RhPt (space group I4_1/amd), (110) facet, 9.5 Å film
functional: HSE06 hybrid DFT
work function Φ: 5.10 eV

HfTaN (space group P4/nmm), (100) facet, 4.9 Å film
functional: r2SCAN meta-GGA
work function Φ: 3.27 eV

YPdBC (space group P4/nmm), (100) surface, 9.3 Å film
functional: DFT (PBEsol)
work function Φ: 3.77 eV

Nb2VAu (space group P4/mmm), (110) facet, 6.8 Å film
functional: DFT (PBEsol)
work function Φ: 4.49 eV

Zr4NiGa (space group P4/mcc), (101) facet, 4.1 Å film
functional: r2SCAN+rVV10
work function Φ: 3.67 eV

TiSnTaS6 (space group Cm), atomically thin sheet, 1 layer
functional: BEEF-vdW
work function Φ: 5.87 eV

Ti3VC3 (space group Cmcm), (001) facet, 6.5 Å film
functional: r2SCAN meta-GGA
work function Φ: 4.06 eV

Ca4SnP (space group P4/mmm), (101) facet, 4.1 Å film
functional: DFT-LDA
work function Φ: 2.02 eV

Mg4Bi2N (space group I4/mmm), (100) surface, 10.9 Å film
functional: MVS
work function Φ: 4.33 eV

Ti3WRu2, (110) film, about 9 Å thick, with Pt for the outermost Ru
functional: rev-vdW-DF2
work function Φ: 4.73 eV

Hf4InC2As (space group P-6m2), (11-20) facet, 6.7 Å film
functional: DFT-LDA
work function Φ: 3.87 eV

Pd4AuIn (space group C2/m), (100) facet, 4.2 Å film
functional: HISS
work function Φ: 4.16 eV

CoAl6Ge2 (space group P-62m), (10-10) surface, 17.2 Å film
functional: SOGGA
work function Φ: 3.97 eV

TiPSe, (001) film, about 12 Å thick (on the ordered crystal's own axes), with Te for the outermost Se
functional: SOGGA
work function Φ: 4.72 eV

Li2NbF6 (space group P-31m), (10-10) surface, 8.6 Å film
functional: HSE06 hybrid DFT
remark: doubtful: a missing or small moment may come from starting with too little spin, or none
work function Φ: 3.10 eV

Pb2Sn2SeTe3 (space group C2/m), (010) surface, 6.7 Å film
functional: r2SCAN meta-GGA
work function Φ: 4.23 eV